monoclinic K2SbBr5 (C2), (001) slab, 15.7 Å film | PET-OMAD-S (machine-learned potential) | E_surf 0.05 J m⁻²
hexagonal Ru3Nb (P63/mmc), (0001) slab, 6.5 Å film | DFT-r2SCAN | E_surf 2.42 J m⁻²
monoclinic Nb3Ti2N5 (C2/m), (001) slab, 14.5 Å film | r²SCAN+D3(BJ)-ATM | E_surf 2.23 J m⁻²
Ti2ZnAl (P4/mmm), (110) surface, 5.9 Å film | PET-OMat-S (machine-learned potential) | E_surf 1.60 J m⁻²
orthorhombic Bi2SSe2 (Pnma), (001) slab, 11.5 Å film | DFT-PBEsol | E_surf 0.30 J m⁻²
Ni3AuSb8 (R-3), (0001) surface, 10.9 Å film | PET-OMat-S (machine-learned potential) | E_surf 0.87 J m⁻²
LaIr2Ga2 (P4/nmm), (100) surface, 8.5 Å film | MS-PBEl (remark: doubtful: it includes the strain energy of another functional's geometry) | E_surf 1.44 J m⁻²
ZrHgS2 (C2/c), (100) surface, 9.3 Å film | BLYP (remark: doubtful: it includes the strain energy of another functional's geometry) | E_surf 0.34 J m⁻²